Simulation summary

1. Ag2Bi2O2SSe in P4mm: r2SCAN+rVV10 (remark: doubtful) minimum optical phonon frequency ω_min at the Γ point (imaginary modes negative) 33.71 cm^-1
2. AuGa5Te8 in P-42m: DFT-PBEsol minimum optical phonon frequency ω_min at the Γ point (imaginary modes negative) 28.74 cm^-1, lattice thermal conductivity (κ_xx + κ_yy + κ_zz)/3 at 300 K 1.702 W/(m·K), lattice thermal conductivity perpendicular to the c axis at 300 K 2.056 W/(m·K)
3. CdPb4STe4 in R3m, +1.2% shear, axes [11-20] and [1-100]: PET-OMat-S (machine-learned potential) minimum optical phonon frequency ω_min at the Γ point (imaginary modes negative) 18.36 cm^-1
4. LiRbTe2Zn in P3m1: DFT-PBEsol minimum optical phonon frequency ω_min at the Γ point (imaginary modes negative) 47.34 cm^-1
5. C11b AlCr2 in I4/mmm, (110) in-plane biaxial strain of +1.6%: DFT-r2SCAN minimum optical phonon frequency ω_min at the Γ point (imaginary modes negative) 216.2 cm^-1
6. NbSiTa in Fmmm: PET-OMAD-S (machine-learned potential) minimum optical phonon frequency ω_min at the Γ point (imaginary modes negative) 89.99 cm^-1
7. Ge2MgPtSr in I-4m2: DFT-PBEsol minimum optical phonon frequency ω_min at the Γ point (imaginary modes negative) 75.09 cm^-1, ρ_ph(300 K) in the ab plane 16.69 uOhm cm, c-axis ρ_e-ph at 300 K 21.66 uOhm cm, electron-phonon coupling constant λ 0.264, electronic mean free path at T = 300 K 11.11 nm
8. epsilon-indium sulphide, (10-10) in-plane biaxial strain of +0.5%: PET-MAD-S 1.6+D3(BJ) (machine-learned potential) minimum optical phonon frequency ω_min at the Γ point (imaginary modes negative) 64.56 cm^-1
9. Al2Pt4TiY in P-6m2: DFT-PBEsol minimum optical phonon frequency ω_min at the Γ point (imaginary modes negative) 55.92 cm^-1, ρ_ph(300 K) in the ab plane 26.75 uOhm cm, c-axis ρ_e-ph at 300 K 64.66 uOhm cm, electron-phonon coupling constant λ 0.426, electronic mean free path at T = 300 K 4.752 nm
10. Mo3Ni in Pm-3n, on the lattice of Ta3Ni: DFT-r2SCAN minimum optical phonon frequency ω_min at the Γ point (imaginary modes negative) 82.42 cm^-1
11. disodium disulfide (NaS) in P-1: DFT-r2SCAN minimum optical phonon frequency ω_min at the Γ point (imaginary modes negative) 93.94 cm^-1, one-third of the trace of the high-frequency dielectric tensor 3.384, mean long-wavelength refractive index 1.839
12. SnHf4O9 in C2: DFT-r2SCAN minimum optical phonon frequency ω_min at the Γ point (imaginary modes negative) -50.14 cm^-1, one-third of the trace of the high-frequency dielectric tensor 3.853, mean long-wavelength refractive index 1.963
13. wurtzite cadmium(II) telluride, +4.5% shear, axes [11-20] and [1-100]: B1WC minimum optical phonon frequency ω_min at the Γ point (imaginary modes negative) 27.72 cm^-1
14. ordered InP0.4As0.6 in Cm, pressure: 3 GPa: DFT-PBEsol minimum optical phonon frequency ω_min at the Γ point (imaginary modes negative) 43.46 cm^-1
15. BrClH2O2PbSr in Cm, +3% uniaxial strain parallel to [100]: DFT-PBEsol minimum optical phonon frequency ω_min at the Γ point (imaginary modes negative) 46.16 cm^-1, one-third of the trace of the high-frequency dielectric tensor 3.887, mean long-wavelength refractive index 1.972
16. ordered Sn0.5Ge0.5 in Pmna: HSEsol minimum optical phonon frequency ω_min at the Γ point (imaginary modes negative) 37.26 cm^-1
17. Ba3MgO in Pm-3m, (001) in-plane biaxial strain of +2%: DFT-HSE06 minimum optical phonon frequency ω_min at the Γ point (imaginary modes negative) -74.50 cm^-1
18. S3Sb4SeTe2 in R3m, +1.8% shear, axes [11-20] and [1-100]: rVV10 minimum optical phonon frequency ω_min at the Γ point (imaginary modes negative) 12.58 cm^-1
19. AlAs4B2Ga in Cm, using the GaAlB2P4 cell parameters: PET-MAD-S 1.6 (machine-learned potential) minimum optical phonon frequency ω_min at the Γ point (imaginary modes negative) 69.97 cm^-1
20. ordered SrS0.5Se0.5 in P4/mmm: DFT-r2SCAN minimum optical phonon frequency ω_min at the Γ point (imaginary modes negative) 76.45 cm^-1, one-third of the trace of the high-frequency dielectric tensor 4.478, lattice thermal conductivity (κ_xx + κ_yy + κ_zz)/3 at 300 K 8.242 W/(m·K), lattice thermal conductivity perpendicular to the c axis at 300 K 8.427 W/(m·K), phonon thermal conductivity along the c-axis at 300 K 7.874 W/(m·K), κ_l,avg (300 K, no isotope scattering) 8.411 W/(m·K)
21. Au3CuCl4 in I-42m, on the lattice of Ag3CuCl4: DFT-r2SCAN minimum optical phonon frequency ω_min at the Γ point (imaginary modes negative) -81.65 cm^-1
22. SrBi2O4 in C2/m: rVV10 minimum optical phonon frequency ω_min at the Γ point (imaginary modes negative) 36.95 cm^-1
23. IMnO2Sb in P21/m, using the CdSbO2I cell parameters: DFT-PBEsol minimum optical phonon frequency ω_min at the Γ point (imaginary modes negative) 38.32 cm^-1
24. ordered GeS1.5Se0.5 in Pm, using the Hf2S3Se cell parameters: r2SCAN+rVV10 minimum optical phonon frequency ω_min at the Γ point (imaginary modes negative) 86.56 cm^-1